Simulation summary

Q: What does HSE06 ΔSCF on r2SCAN geometries give for the complex formed by a Ga atom occupying a Zn lattice site and a Mg atom occupying a Zn lattice site in zinc oxide (ZnO) (charge +1, atom: Ga with 4 O at 1.87 to 1.88 Å, part of the defect) (remark: such values missed their lab check, which had only other elements)?
A: The ΔE_B(Ga 2p) relative to Ga_Zn (q = +1) is 0.01 eV.

Q: What does HSE06 ΔSCF on r2SCAN geometries give for the nearest metal to an H on metal at interstitial H (charge -1) in amorphous multicomponent oxide with In, Ga and Zn cations in a mole ratio of 1:4:1 (remark: not checked against measurements; a learned potential made the glass; without the cell's charged background, about 0.2 eV higher per unit of positive charge; some sites include a lasting rearrangement of the glass; most sites probably have a lower form)?
A: The average Ga 2p chemical shift at 6 gallium sites from the mean gallium binding energy in the defect-free film is -0.40 eV, the Ga 2p XPS binding-energy shift from the element's average in the defect-free film (lowest of 6 sites occupied by Ga) is -0.73 eV and the Ga 2p BE shift vs. the defect-free film's Ga mean (highest of 6 sites occupied by Ga) is -0.20 eV.

Task: estimate the r2SCAN ΔSCF result for a Ga atom (with a share of the trapped electrons; neighbours O at 1.84, 1.92 and 2.02 Å; nearest metal In at 2.64 Å; 3.41 Å from the defect) at interstitial H (charge -1; as a hydroxyl; nearest metals Ga at 2.7 Å, In at 2.7 Å, In at 2.8 Å, In at 2.9 Å and In at 3.1 Å) in amorphous multicomponent oxide with In, Ga and Zn cations in a mole ratio of 2:2:1 (remark: not checked against measurements; a learned potential made the glass; metals trap two of the electrons, and in HSE06 such forms are almost never as stable as charge +1; without the cell's charged background, about 0.2 eV higher per unit of positive charge).
Answer: core-electron binding energy shift ΔCEBE of Ga 2p from the Ga mean in the defect-free film -0.59 eV

Q: What does LAK ΔSCF on r2SCAN geometries give for a Ga atom (neighbours O at 1.79, 1.83, 1.85 and 1.89 Å; nearest metal Zn at 3.06 Å) in amorphous In-Ga-Zn oxide (In:Ga:Zn = 2:1:1) (defect-free, quenched sample 5) (remark: not checked against measurements; a learned potential made the glass)?
A: The core-electron binding energy shift ΔCEBE of Ga 2p from the Ga mean in the defect-free film is -0.28 eV.

Q: What does HSE06 ΔSCF give for a Ga atom (bonded to 1 H at 1.54 Å and 3 O at 1.87 to 1.92 Å; bonded to the added H; 2.2 Å into the amorphous SiO2 from the interface at the N face (000-1) of GaN) at interstitial H (charge -1; 3.7 Å into the amorphous SiO2 from the interface at the N face (000-1) of GaN) in a stack of SiO2 on the polar faces of GaN (remark: atoms' shifts narrowly missed their lab check; one small model of the interface; not converged with the cell's size)?
A: The Ga 2p core-level shift relative to the same atom in the defect-free structure is -1.19 eV.

Q: What does LAK ΔSCF on r2SCAN geometries give for a Ga atom (neighbours O at 1.85, 1.86 and 1.87 Å; H at 1.57 Å; nearest metal Ga at 3.03 Å; 1.57 Å from the defect) at interstitial H (charge -1; as H on metal; nearest metals Ga at 1.6 Å, Ga at 2.4 Å, Zn at 2.4 Å, Ga at 2.8 Å and Zn at 2.9 Å) in amorphous multicomponent oxide with In, Ga and Zn cations in a mole ratio of 1:3:2 (remark: not checked against measurements; a learned potential made the glass; usually not the lowest form at this charge; includes a lasting rearrangement of the glass; without the cell's charged background, about 0.2 eV higher per unit of positive charge)?
A: The core-electron binding energy shift ΔCEBE of Ga 2p from the Ga mean in the defect-free film is 0.08 eV.

Task: estimate the r2SCAN ΔSCF result for the complex formed by an As atom occupying a N lattice site and a H interstitial in gallium nitride (GaN) (charge +1, atom: Ga with 2 N at 1.85 Å, 1 H at 1.89 Å and 1 As at 2.27 Å, 1.9 Å from the defect) (remark: such values missed their lab check, which had only other elements).
Answer: Ga 2p core-level shift relative to the perfect crystal 1.19 eV, initial-state contribution to the Ga 2p core-level shift relative to the perfect crystal 1.53 eV and screening contribution to the Ga 2p binding-energy shift with respect to the pristine crystal -0.34 eV

Q: What does r2SCAN ΔSCF give for an Ag atom occupying a Ga lattice site in monoclinic IGZO (InGaZnO₄) (P2/m) (Ga and Zn ordered in rows, charge -2, atom: Ga with 5 O at 1.87 to 1.99 Å, 3.2 Å from the defect) (remark: such values missed their lab check, which had only other elements)?
A: The Ga 2p core-level shift relative to the perfect crystal is -1.08 eV, the initial-state contribution to the Ga 2p core-level shift relative to the perfect crystal is -1.06 eV and the screening contribution to the Ga 2p binding-energy shift with respect to the pristine crystal is -0.02 eV.